| crystal | system | method | remark | result |
|---|---|---|---|---|
| isolated Mn⁰–Fe⁰ atom pair | vs. E_cm, classical scattering on the repulsive part of V(r), lowest state found | scalar-relativistic MP2 | not checked against measurements; less sure, as one determinant describes the pair poorly; far from CCSD(T), as second order isn't enough | cross section for momentum transfer at an energy of 100 eV 2.83 Å²; cross section for momentum transfer at an energy of 300 eV 1.82 Å²; cross section for momentum transfer at an energy of 1000 eV 1.01 Å²; cross section for momentum transfer at an energy of 3000 eV 0.531 Å² |
| gas-phase reaction Ru(CO)4(PEt3) → Ru(CO)4 + PEt3 | - | a collision-limit estimate on ωB97M-V//PBE0-D3(BJ) | not checked against measurements | log10 of the upper limit to the high-pressure-limit rate constant (s⁻¹) at 200 °C -1.6; log10 of the upper limit to the high-pressure-limit rate constant (s⁻¹) at 300 °C 2.2; log10 of the upper limit to the high-pressure-limit rate constant (s⁻¹) at 400 °C 4.8 |